First-principles data

Q: What does optB86b-vdW on r2SCAN geometries give for dissolved La in TiSi2 (Fddd) (rich limits set by the pure elements or spontaneous vacancies, ignoring other compounds) (remark: the same calculation in r2SCAN missed its lab check; may not be converged with the cell's size; this route is in doubt)?
A: The equilibrium Ea for Si-vacancy-assisted diffusion from the ground-state site, Ti-rich is 1.93 eV and the equilibrium activation energy Q for diffusion via Si vacancies in the Si-rich limit, measured from its lowest-energy site is 3.09 eV.

Task: estimate the r2SCAN meta-GGA result for one impact of a neutral 25 eV Ar atom on F/Si(100)-(2×1) (two F per dimer, one on each atom) (incident along the normal, on a line that passes 1.28 Å from F 1.5 Å above the top and 1.26 Å from Si at the top, slab at 0 K, at the moment of the greatest force on the projectile) (remark: not checked against measurements; one trajectory, not a mean).
Answer: system potential energy measured from that of the unperturbed target and the free projectile 4.51 eV

Task: estimate the HSE06-D3(BJ)//r2SCAN+rVV10 result for the reaction Ti(CH3COO)3* + CH3COOH(g) → Ti(CH3COO)4* + H* (on O) at a top Ti atom (originally bonded to 5 O) on clean (110) facet of rutile-structured TiO2 (in-plane supercell area: 1.15 nm2) (remark: not checked against measurements; a state may be metastable; crowded by its periodic images; sensitive to the slab's thickness).
Answer: ligand-uptake reaction energy -0.71 eV

Task: estimate the scalar-relativistic r2SCAN result for an isolated pair of neutral F and Mg atoms (lowest electronic state found) (remark: the basis may hold a barely bound electron too tightly).
Answer: ΔE from the lowest to the next-lowest electronic configuration found at R = 0.125 Å 0.48 eV

Task: estimate the r2SCAN+rVV10 result for Ir ad-cluster of 4 atoms on Ru(0001) (without surface reaction) (remark: this method missed its lab check; a larger cell may hold a lower, longer shape).
Answer: energy of the heaped or upright form less the flat-lying form 1.19 eV

Q: What does RPBE + defect scattering theory give for an interstitial C atom in CoSi2 (Fm-3m) (displacing one Co atom from its lattice site) (remark: not checked against measurements; less reliable, as a host atom has left its site)?
A: The dilute-limit defect resistivity per at.% is 15.1 μΩ cm per at.%.

Q: What does PBEsol ΔSCF on r2SCAN+rVV10 geometries give for a surface N atom (bonded to 2 H and Si, and to Al of the adsorbate; donating an H bond to N; level with the adsorbate-free surface's top heavy atom; one of 2 alike) beside the adsorbed product of the step N-H* + AlMe2(OiPr) → N-AlMe(OiPr)* + CH4 on β-Si3N4(0001) with 6.0 NH2 and 6.0 NH per nm² (coverage 0.67 per nm²) (remark: its lab check passed, but had no case like this; the product may have lower forms)?
A: The N 1s core-level binding energy (CLBE, from the surface's pre-adsorption vacuum level, aligned to one measured peak) is 402.71 eV and the EB(N 1s) − EB(substrate N 1s) is 2.16 eV.

Task: estimate the ωB97M-V//PBE0-D3(BJ) result for the gas-phase reaction Ge(OMe)4 + H2S → Ge(OMe)3(SH) + MeOH (remark: not checked against measurements; the barrier from the reactants' complex may be much higher).
Answer: one-step activation enthalpy at 298 K relative to the separated reactants 72.7 kJ/mol, activation Gibbs energy ΔG‡ at 298 K and 1 bar for a single step, with separated reactants as the zero of energy 121 kJ/mol, activation Gibbs energy ΔG‡ at 500 K and 1 bar for a single step, with separated reactants as the zero of energy 152 kJ/mol and activation Gibbs energy ΔG‡ at 700 K and 1 bar for a single step, with separated reactants as the zero of energy 183 kJ/mol

Q: What does r2SCAN meta-GGA give for Ga replacing Zn at the I1 fault, (0001) plane, in ZnO (P63mc) (q = +1)?
A: The Q_Bader(Ga), site nearest the fault plane is 1.90 e, the nearest-neighbor distance of Ga on the site nearest the fault plane is 1.867 Å, the QTAIM charge of Ga at a site remote from the fault is 1.91 e and the Ga nearest-neighbour distance far from the fault plane is 1.868 Å.

Task: estimate the r2SCAN+rVV10 result for the reaction Si-Si + H2O → Si-OH + H-Si of one molecule with one Si-Si bond in silicon-rich hydrogenated amorphous silicon nitride (SiN:H) with 13% H (modelled as Si52N56H16) (at one 2.34 Å bond picked as typical, with the attacked Si bonded to 3 N and 1 Si, and the leaving Si to 2 N and 2 Si at angles of 98°, 118° and 121° to the bond) (remark: barely checked against measurements; the glass is a bond-switching model; probably about 0.2 eV too low, to judge by coupled cluster on molecules; leaves out any barrier to the bond's final parting).
Answer: E(TS) − E(free molecule) − E(empty glass) 1.64 eV and energy barrier relative to the most stable pre-reaction complex at the bond 0.98 eV

Q: What does r2SCAN+rVV10//rev-vdW-DF2 give for an adlayer of acac on Al-terminated RuAl(100) (1.07 nm² cell, acac: acetylacetonate) (remark: not checked against measurements; at best metastable in rev-vdW-DF2)?
A: The integral formation energy per adsorbate at 4.7 nm⁻² coverage, vs. CH4(g), H2O(g) and H2(g) is 4.43 eV.

Q: What does harmonic transition-state theory on RPBE//rev-vdW-DF2 give for the loss of one H atom from adsorbed BH3 to the Mo(110) surface, leaving BH2* and H*, at a fluorine precoverage of 7.1 atoms per nm² (periodic surface cell of 1.12 square nanometres) (remark: the layer rearranges into a higher form than its reference, and a lower one may exist; any barrier to entering the layer is left out)?
A: The log10 of the unblocked reaction probability per gas-surface encounter at 300 °C (no blocking by the layer) is 0.0.

Task: estimate the rev-vdW-DF2 result for the reaction Sc(cyclo[C(CH2)CHCHCHCH])(MeCp)2* → Sc(MeCp)2* + cyclo[C(CH2)CHCHCHCH]* on Al/Sc-terminated Al3Sc(111) (remark: this method missed its lab check; a bond is so stretched that an adsorbate may be little more than its pieces; the path may rise further; the path may not begin at the reactant's pose; only an estimate, as no saddle converged).
Answer: forward activation barrier from the adsorbed reactant 0.44 eV

Task: estimate the rev-vdW-DF2 result for interstitial Pt inside the layer in free-standing monolayer 2H-WSe2.
Answer: equilibrium charge state at midgap 0.00 e

Task: estimate the PBEsol ΔSCF on r2SCAN+rVV10 geometries result for an N atom (in C16H42N4Zr; bonded to H, 2 C and Zr; donating an H bond to O) of reacted Zr(NEt2)4 (turned into C16H42N4Zr (with H2 from the slab, on O)) on α-cristobalite SiO2(101) surface with 4.9 single silanol groups per nm² (at a coverage of 0.61/nm²) (remark: its lab check passed, but had no case like this; other products may be lower).
Answer: N 1s core-level binding energy (CLBE, from the surface's pre-adsorption vacuum level, aligned to one measured peak) 405.12 eV

Task: estimate the PBEsol on r2SCAN geometries result for the model's 6 Pt atoms bonded to eight Pt and one O in the electrode in a stack of a-SiO2 with Pt(111) top and bottom electrodes (remark: atoms' shifts narrowly missed their lab check; one small model of the interface; the stack has a lower, rebuilt form).
Answer: average Pt 4f core-level shift in the initial-state approximation, relative to the mean binding energy inside the electrode -0.17 eV, minimum Pt 4f initial-state CLS with respect to the average line position in the electrode interior -0.28 eV and maximum initial-state Pt 4f core-level shift relative to the mean line inside the electrode -0.09 eV